Q: What does scalar-relativistic MP2 give for a free pair of neutral gold and bismuth atoms (CM-frame energies, classical scattering off the repulsive wall of the lowest electronic state found) (remark: not checked against measurements)?
A: The σm at 100 eV is 6.22 Å² and the σm at 300 eV is 4.20 Å².

Task: estimate the scalar-relativistic CCSD(T) result for a free pair of neutral helium and mercury atoms (CM-frame energies, classical scattering off the repulsive wall of the lowest electronic state found) (remark: not checked against measurements).
Answer: σm at 100 eV 1.86 Å², σm at 300 eV 0.958 Å², σm at 1000 eV 0.415 Å² and σm at 3000 eV 0.165 Å²

Q: What does scalar-relativistic CCSD(T) give for a free pair of neutral neon and barium atoms (CM-frame energies, classical scattering off the repulsive wall of the lowest electronic state found) (remark: not checked against measurements)?
A: The σm at 100 eV is 3.60 Å², the σm at 300 eV is 2.14 Å² and the σm at 1000 eV is 1.08 Å².

Q: What does scalar-relativistic r2SCAN give for a free pair of neutral tin and osmium atoms (CM-frame energies, classical scattering off the repulsive wall of the lowest electronic state found) (remark: not checked against measurements)?
A: The σm at 100 eV is 5.57 Å², the σm at 300 eV is 3.65 Å², the σm at 1000 eV is 2.11 Å² and the σm at 3000 eV is 1.19 Å².

Q: What does scalar-relativistic ωB97M-V give for the Re + Re system (two neutral atoms in free space) (CM-frame energies, classical scattering off the repulsive wall of the lowest electronic state found) (remark: not checked against measurements)?
A: The σm at 100 eV is 5.04 Å², the σm at 300 eV is 3.49 Å², the σm at 1000 eV is 2.15 Å² and the σm at 3000 eV is 1.28 Å².

Task: estimate the scalar-relativistic r2SCAN result for a free pair of neutral titanium and yttrium atoms (CM-frame energies, classical scattering off the repulsive wall of the lowest electronic state found) (remark: not checked against measurements).
Answer: σm at 100 eV 4.00 Å², σm at 300 eV 2.47 Å², σm at 1000 eV 1.30 Å² and σm at 3000 eV 0.637 Å²

Task: estimate the scalar-relativistic ωB97M-V result for a free pair of neutral cobalt and antimony atoms (CM-frame energies, classical scattering off the repulsive wall of the lowest electronic state found) (remark: not checked against measurements).
Answer: σm at 100 eV 4.39 Å², σm at 300 eV 2.79 Å², σm at 1000 eV 1.49 Å² and σm at 3000 eV 0.795 Å²

Q: What does scalar-relativistic r2SCAN give for a free pair of neutral osmium and lead atoms (CM-frame energies, classical scattering off the repulsive wall of the lowest electronic state found) (remark: not checked against measurements)?
A: The σm at 100 eV is 6.00 Å², the σm at 300 eV is 3.98 Å², the σm at 1000 eV is 2.34 Å² and the σm at 3000 eV is 1.36 Å².

Q: What does scalar-relativistic LDA give for an isolated pair of neutral F and In atoms (lowest electronic state found, classical scattering by the repulsive part of the potential, by centre-of-mass energy) (remark: not checked against measurements)?
A: The σm at 100 eV is 3.14 Å², the σm at 300 eV is 1.86 Å², the σm at 1000 eV is 0.928 Å² and the σm at 3000 eV is 0.431 Å².

Task: estimate the scalar-relativistic LDA result for an isolated pair of neutral Sc and Hg atoms (lowest electronic state found, classical scattering by the repulsive part of the potential, by centre-of-mass energy) (remark: not checked against measurements).
Answer: σm at 100 eV 4.57 Å², σm at 300 eV 2.84 Å², σm at 1000 eV 1.57 Å² and σm at 3000 eV 0.836 Å²

Q: What does scalar-relativistic r2SCAN give for a free pair of neutral potassium and molybdenum atoms (CM-frame energies, classical scattering off the repulsive wall of the lowest electronic state found) (remark: not checked against measurements)?
A: The σm at 100 eV is 4.07 Å², the σm at 300 eV is 2.46 Å², the σm at 1000 eV is 1.28 Å² and the σm at 3000 eV is 0.622 Å².

Q: What does scalar-relativistic ωB97M-V give for a free pair of neutral arsenic and hafnium atoms (CM-frame energies, classical scattering off the repulsive wall of the lowest electronic state found) (remark: not checked against measurements)?
A: The σm at 100 eV is 4.68 Å², the σm at 300 eV is 2.98 Å², the σm at 1000 eV is 1.68 Å² and the σm at 3000 eV is 0.942 Å².

Task: estimate the scalar-relativistic CCSD(T) result for an isolated pair of neutral B and Cs atoms (lowest electronic state found, classical scattering by the repulsive part of the potential, by centre-of-mass energy) (remark: not checked against measurements).
Answer: σm at 100 eV 3.13 Å² and σm at 300 eV 1.66 Å²

Q: What does scalar-relativistic PBE0 give for a free pair of neutral hydrogen and arsenic atoms (CM-frame energies, classical scattering off the repulsive wall of the lowest electronic state found) (remark: not checked against measurements)?
A: The σm at 100 eV is 0.885 Å², the σm at 300 eV is 0.382 Å², the σm at 1000 eV is 0.135 Å² and the σm at 3000 eV is 0.0427 Å².

Task: estimate the scalar-relativistic CCSD(T) result for a free pair of neutral sodium and zinc atoms (CM-frame energies, classical scattering off the repulsive wall of the lowest electronic state found) (remark: not checked against measurements).
Answer: σm at 100 eV 2.79 Å², σm at 300 eV 1.64 Å², σm at 1000 eV 0.775 Å² and σm at 3000 eV 0.354 Å²

Q: What does scalar-relativistic ωB97M-V give for a free pair of neutral rhenium and platinum atoms (CM-frame energies, classical scattering off the repulsive wall of the lowest electronic state found) (remark: not checked against measurements)?
A: The σm at 100 eV is 5.30 Å², the σm at 300 eV is 3.63 Å², the σm at 1000 eV is 2.21 Å² and the σm at 3000 eV is 1.31 Å².

Q: What does scalar-relativistic PBE0 give for an isolated pair of neutral Ar and Tc atoms (lowest electronic state found, classical scattering by the repulsive part of the potential, by centre-of-mass energy) (remark: not checked against measurements)?
A: The σm at 100 eV is 3.96 Å², the σm at 300 eV is 2.42 Å², the σm at 1000 eV is 1.26 Å² and the σm at 3000 eV is 0.613 Å².

Q: What does scalar-relativistic r2SCAN give for an isolated pair of neutral O and Os atoms (lowest electronic state found, classical scattering by the repulsive part of the potential, by centre-of-mass energy) (remark: not checked against measurements)?
A: The σm at 100 eV is 2.70 Å², the σm at 300 eV is 1.73 Å², the σm at 1000 eV is 0.932 Å² and the σm at 3000 eV is 0.455 Å².

Task: estimate the scalar-relativistic LDA result for a free pair of neutral indium and platinum atoms (CM-frame energies, classical scattering off the repulsive wall of the lowest electronic state found) (remark: not checked against measurements).
Answer: σm at 100 eV 5.55 Å², σm at 300 eV 3.68 Å², σm at 1000 eV 2.13 Å² and σm at 3000 eV 1.20 Å²

Task: estimate the scalar-relativistic CCSD(T) result for an isolated pair of neutral C and Fe atoms (lowest electronic state found, classical scattering by the repulsive part of the potential, by centre-of-mass energy) (remark: not checked against measurements).
Answer: σm at 100 eV 1.78 Å², σm at 300 eV 1.06 Å², σm at 1000 eV 0.490 Å² and σm at 3000 eV 0.201 Å²

Q: What does scalar-relativistic LDA give for a free pair of neutral magnesium and lead atoms (CM-frame energies, classical scattering off the repulsive wall of the lowest electronic state found) (remark: not checked against measurements)?
A: The σm at 100 eV is 4.09 Å², the σm at 300 eV is 2.49 Å², the σm at 1000 eV is 1.27 Å² and the σm at 3000 eV is 0.635 Å².

Q: What does scalar-relativistic CCSD(T) give for an isolated pair of neutral O and Zr atoms (lowest electronic state found, classical scattering by the repulsive part of the potential, by centre-of-mass energy) (remark: not checked against measurements; less sure, as one determinant describes the pair poorly)?
A: The σm at 300 eV is 1.59 Å² and the σm at 1000 eV is 0.787 Å².

Q: What does scalar-relativistic r2SCAN give for a free pair of neutral boron and krypton atoms (CM-frame energies, classical scattering off the repulsive wall of the lowest electronic state found) (remark: not checked against measurements)?
A: The σm at 100 eV is 2.53 Å², the σm at 300 eV is 1.31 Å², the σm at 1000 eV is 0.568 Å² and the σm at 3000 eV is 0.229 Å².

Task: estimate the scalar-relativistic Hartree-Fock result for a free pair of neutral cadmium and xenon atoms (CM-frame energies, classical scattering off the repulsive wall of the lowest electronic state found) (remark: not checked against measurements).
Answer: σm at 100 eV 5.76 Å², σm at 300 eV 3.69 Å², σm at 1000 eV 2.10 Å² and σm at 3000 eV 1.12 Å²

Q: What does scalar-relativistic CCSD(T) give for a free pair of neutral vanadium and yttrium atoms (CM-frame energies, classical scattering off the repulsive wall of the lowest electronic state found) (remark: not checked against measurements; less sure, as one determinant describes the pair poorly)?
A: The σm at 100 eV is 3.89 Å², the σm at 300 eV is 2.43 Å², the σm at 1000 eV is 1.31 Å² and the σm at 3000 eV is 0.650 Å².

Q: What does scalar-relativistic PBE0 give for a free pair of neutral boron and lutetium atoms (CM-frame energies, classical scattering off the repulsive wall of the lowest electronic state found) (remark: not checked against measurements)?
A: The σm at 100 eV is 2.46 Å², the σm at 300 eV is 1.44 Å², the σm at 1000 eV is 0.691 Å² and the σm at 3000 eV is 0.315 Å².

Task: estimate the scalar-relativistic LDA result for a free pair of neutral hydrogen and argon atoms (CM-frame energies, classical scattering off the repulsive wall of the lowest electronic state found) (remark: not checked against measurements).
Answer: σm at 100 eV 0.792 Å², σm at 300 eV 0.325 Å², σm at 1000 eV 0.0903 Å² and σm at 3000 eV 0.0234 Å²

Q: What does scalar-relativistic CCSD(T) give for a free pair of neutral neon and vanadium atoms (CM-frame energies, classical scattering off the repulsive wall of the lowest electronic state found) (remark: not checked against measurements)?
A: The σm at 100 eV is 2.57 Å², the σm at 300 eV is 1.36 Å², the σm at 1000 eV is 0.655 Å² and the σm at 3000 eV is 0.283 Å².

Task: estimate the scalar-relativistic ωB97M-V result for a free pair of neutral titanium and krypton atoms (CM-frame energies, classical scattering off the repulsive wall of the lowest electronic state found) (remark: not checked against measurements).
Answer: σm at 100 eV 4.24 Å², σm at 300 eV 2.50 Å², σm at 1000 eV 1.25 Å² and σm at 3000 eV 0.606 Å²

Task: estimate the scalar-relativistic MP2 result for a free pair of neutral manganese and gold atoms (CM-frame energies, classical scattering off the repulsive wall of the lowest electronic state found) (remark: not checked against measurements).
Answer: σm at 100 eV 4.41 Å²

Q: What does scalar-relativistic PBE0 give for an isolated pair of neutral Na and I atoms (lowest electronic state found, classical scattering by the repulsive part of the potential, by centre-of-mass energy) (remark: not checked against measurements)?
A: The σm at 100 eV is 3.72 Å², the σm at 300 eV is 2.23 Å², the σm at 1000 eV is 1.11 Å² and the σm at 3000 eV is 0.520 Å².

Q: What does scalar-relativistic LDA give for a free pair of neutral manganese and bromine atoms (CM-frame energies, classical scattering off the repulsive wall of the lowest electronic state found) (remark: not checked against measurements)?
A: The σm at 100 eV is 3.78 Å², the σm at 300 eV is 2.36 Å², the σm at 1000 eV is 1.25 Å² and the σm at 3000 eV is 0.622 Å².